First-principles data

1. C2SiTi (space group R3m, rhombohedral): r2SCAN+D3(BJ) cell volume per atom 11.6 A^3/atom
2. Ca6HfS8 (space group Fm-3m): PBEsol m_h* (harmonic average over directions) 0.601 mₑ, G_Hill 36.67 GPa, Young's modulus (Voigt–Reuss–Hill average) 89.96 GPa, elastic stiffness coefficient c11 119.5 GPa, elastic stiffness coefficient c12 22.49 GPa, elastic stiffness coefficient c44 30.37 GPa
3. Ba2CaS3 (space group Immm, orthorhombic), cell parameters taken from Ba2SrS3: r2SCAN calculated min. direct gap 2.749 eV
4. Mg6O7Zn (space group I4/mmm, tetragonal): r2SCAN formation energy per atom -2.83 eV/atom
5. GaRuSr2 (space group R3m, rhombohedral), +1.5% biaxial strain parallel to (0001): PBEsol lowest zone-center optical phonon frequency (negative if imaginary) 74.12 cm⁻¹
6. CHf3N3Ta (space group P3m1, trigonal): r2SCAN formation energy per atom -1.47 eV/atom
7. CdMg2Se4Zn (space group Cm, monoclinic), +0.8% biaxial strain parallel to (001): MACE-MPA-0 (machine-learned potential) cell volume per atom 27.3 A^3/atom
8. VWCN (space group P3m1), +0.8% uniaxial strain along [11-20]: rev-vdW-DF2 calculated energy band gap 0.00 eV